DFT results

Crystal  Space group  System  Functional  ⁶⁹Ga quadrupole coupling constant [MHz]  Integrated spin magnetization in the atom's Voronoi volume [electrons]
wurtzite GaN  P63mc  As on N's site next to a vacancy of N, charge 0, spin 1/2, about Cs symmetry, nucleus: Ga with 4 N at 1.94 to 1.96 Å, 5.56 Å from the atom with the most spin, mean of 2 alike  r2SCAN on HSE06 geometries  6.08  0.005